{"compound": "half-monolayer (2×1) phase of O in triply coordinated sites on Mo(110)", "system": "surface Mo atom (bonded to O and 10 Mo, and to O of the adsorbate; 1.2 Å below the adsorbate-free surface's top heavy atom; one of 2 alike) beside reacted MeSO3H (split into CH3O3S (on Mo) and H (on O)), coverage 0.89 per nm²", "method": "r2SCAN on r2SCAN+rVV10 geometries", "remark": "other products may be lower", "ground-state partial charge on Mo from Bader analysis [e]": 0.49, "q_Bader(Mo) with the core hole (hole charge included) [e]": 0.05, "range (max − min) of Mo 3d5/2 shifts over like atoms in the initial-state approximation [eV]": 0.10}